DFT results

unmodified niobium (110), ordered monolayer of the carboxylic acid C13H26O2 (R-COOH → RCOO* + ½ H2, R = dodecyl) / BEEF-vdW on rev-vdW-DF2 geometries (remark: not checked against measurements; a small difference, which magnifies errors; at one density or more, a carboxylate has bent over, and binds through its carbon too) / incremental reaction energy per added molecule (3.72 → 4.34 nm⁻², negative if exothermic): -3.2 eV / incremental reaction energy per added molecule (4.34 → 5.21 nm⁻², negative if exothermic): -0.6 eV
unmodified iridium (111), ordered monolayer of the carboxylic acid C12H25NO2 (R-COOH → RCOO* + ½ H2, R = 11-aminoundecyl) / BEEF-vdW on rev-vdW-DF2 geometries (remark: not checked against measurements; a thicker slab probably binds a little more strongly; a small difference, which magnifies errors) / incremental reaction energy per added molecule (3.93 → 4.49 nm⁻², negative if exothermic): -0.9 eV / incremental reaction energy per added molecule (4.49 → 5.24 nm⁻², negative if exothermic): 0.3 eV
adsorbate-free monoclinic ZrO2(001) surface, ordered monolayer of the sulfonic acid C10H5F17O3S (R-SO3H → RSO3* + H*, R = 1H,1H,2H,2H-perfluorodecyl, H* on a surface anion) / optB88-vdW on rev-vdW-DF2 geometries (remark: not checked against measurements; the surface may rebuild to a lower form; a small difference, which magnifies errors; at one density or more, includes a rearrangement of the surface) / incremental reaction energy per added molecule (1.86 → 2.48 nm⁻², negative if exothermic): -3.9 eV / incremental reaction energy per added molecule (2.48 → 3.73 nm⁻², negative if exothermic): -4.2 eV
bare CoSi2(111), ending in a Si-Co-Si trilayer, ordered monolayer of the phosphonic acid C4H11O3P (R-PO(OH)2 → RPO3H* + ½ H2, R = butyl) / r²SCAN+rVV10 on rev-vdW-DF2 geometries (remark: not checked against measurements; a small difference, which magnifies errors; at one density or more, a packing that reacted further is lower, so the layer may not last; at one density or more, a proton has passed between the heads, so the equation gives their average form; at one density or more, includes a rearrangement of the surface) / incremental reaction energy per added molecule (3.28 → 4.10 nm⁻², negative if exothermic): -2.1 eV
clean Ta-terminated θ-TaN(0001), ordered monolayer of the carboxylic acid C5H10O2 (R-COOH → RCOO* + ½ H2, R = butyl) / optB88-vdW on rev-vdW-DF2 geometries (remark: not checked against measurements; the uncoated surface has a lower, rebuilt form; a small difference, which magnifies errors; at one density or more, a carboxylate has bent over, and binds through its carbon too) / incremental reaction energy per added molecule (3.84 → 4.48 nm⁻², negative if exothermic): -2.5 eV / incremental reaction energy per added molecule (4.48 → 5.38 nm⁻², negative if exothermic): -1.8 eV
bare Al(111), ordered monolayer of the thiol C6H5F9S (R-SH → RS* + ½ H2, R = 1H,1H,2H,2H-perfluorohexyl) / BEEF-vdW on rev-vdW-DF2 geometries (remark: not checked against measurements; a thicker slab binds a little more weakly; a small difference, which magnifies errors) / incremental reaction energy per added molecule (2.42 → 2.90 nm⁻², negative if exothermic): -1.5 eV / incremental reaction energy per added molecule (2.90 → 3.63 nm⁻², negative if exothermic): -1.9 eV
adsorbate-free hexagonal-phase La2O3(0001), ordered monolayer of the sulfonic acid C8H18O3S (R-SO3H → RSO3* + H*, R = octyl, H* on a surface anion) / BEEF-vdW on rev-vdW-DF2 geometries (remark: not checked against measurements; a small difference, which magnifies errors; at one density or more, includes a rearrangement of the surface) / incremental reaction energy per added molecule (2.99 → 3.74 nm⁻², negative if exothermic): -2.7 eV / incremental reaction energy per added molecule (3.74 → 4.99 nm⁻², negative if exothermic): 1.5 eV
hydrogen-terminated silicon (110) surface with a single hydrogen atom on every outermost silicon atom, ordered monolayer of the alkene C12H7F17 (Si-H* + R-CH=CH2 → Si-CH2CH2R*, R = 1H,1H,2H,2H-perfluorodecyl) / optB88-vdW on rev-vdW-DF2 geometries (remark: not checked against measurements; a small difference, which magnifies errors) / incremental reaction energy per added molecule (2.39 → 3.19 nm⁻², negative if exothermic): -2.6 eV
unmodified titanium (0001), ordered monolayer of the thiol C6H6S (R-SH → RS* + ½ H2, R = phenyl) / r²SCAN+rVV10 on rev-vdW-DF2 geometries (remark: not checked against measurements; r2SCAN+rVV10's magnetism here may be an artefact; a small difference, which magnifies errors; at one density or more, a ring has leant over, and binds through its carbons; at one density or more, without spin, though the layer may be magnetic; at one density or more, a packing with broken molecules is lower, so the layer may not last) / incremental reaction energy per added molecule (3.85 → 4.49 nm⁻², negative if exothermic): -1.5 eV
uncoated beta-Ga2O3(010), ordered monolayer of the amine C18H39N (R-NH2 → RNH2*, R = octadecyl) / rev-vdW-DF2 (remark: not checked against measurements; the uncoated surface has a lower, rebuilt form; a small difference, which magnifies errors; at one density or more, includes a rearrangement of the surface) / incremental reaction energy per added molecule (1.46 → 2.91 nm⁻², negative if exothermic): -2.8 eV / incremental reaction energy per added molecule (2.91 → 4.37 nm⁻², negative if exothermic): -2.8 eV
bare RuO2(110), ordered monolayer of the sulfonic acid C6H6O3S (R-SO3H → RSO3* + H*, R = phenyl, H* on a surface anion) / BEEF-vdW on rev-vdW-DF2 geometries (remark: not checked against measurements; r2SCAN+rVV10's magnetism here may be an artefact; a small difference, which magnifies errors; at one density or more, not every molecule is bonded to the surface; at one density or more, without spin, though the layer may be magnetic) / incremental reaction energy per added molecule (3.40 → 5.10 nm⁻², negative if exothermic): 0.3 eV
unmodified silver (111), ordered monolayer of the amine C12H27N (R-NH2 → RNH2*, R = dodecyl) / r²SCAN+rVV10 on rev-vdW-DF2 geometries (remark: not checked against measurements; a small difference, which magnifies errors) / incremental reaction energy per added molecule (3.97 → 4.63 nm⁻², negative if exothermic): -1.2 eV
bare tetragonal SrTiO3(001), SrO-ended, ordered monolayer of the sulfonic acid C6H6O3S (R-SO3H → RSO3* + H*, R = phenyl, H* on a surface anion) / r²SCAN+rVV10 on rev-vdW-DF2 geometries (remark: not checked against measurements; a small difference, which magnifies errors) / incremental reaction energy per added molecule (2.20 → 3.30 nm⁻², negative if exothermic): -3.1 eV
unpassivated (110) face of rutile-structured SnO2, ordered monolayer of the carboxylic acid C12H25NO2 (R-COOH → RCOO* + H*, R = 11-aminoundecyl, H* on a surface anion) / BEEF-vdW on rev-vdW-DF2 geometries (remark: not checked against measurements; sensitive to the slab's thickness; a small difference, which magnifies errors) / incremental reaction energy per added molecule (2.33 → 3.11 nm⁻², negative if exothermic): -2.3 eV
unpassivated (110) face of rutile-structured TiO2, ordered monolayer of the phosphonic acid C12H24F3O3P (R-PO(OH)2 → RPO3H* + H*, R = 12,12,12-trifluorododecyl, H* on a surface anion) / rev-vdW-DF2 (remark: not checked against measurements; sensitive to the slab's thickness; a small difference, which magnifies errors; at one density or more, not every molecule is bonded to the surface; at one density or more, protons moved, so the layer isn't quite the equation's product) / incremental reaction energy per added molecule (3.49 → 3.92 nm⁻², negative if exothermic): -1.2 eV
unmodified rhenium (0001), ordered monolayer of the phosphonic acid C10H6F17O3P (R-PO(OH)2 → RPO3H* + ½ H2, R = 1H,1H,2H,2H-perfluorodecyl) / rev-vdW-DF2 (remark: not checked against measurements; a small difference, which magnifies errors) / incremental reaction energy per added molecule (2.54 → 3.05 nm⁻², negative if exothermic): -3.4 eV / incremental reaction energy per added molecule (3.05 → 3.81 nm⁻², negative if exothermic): -2.9 eV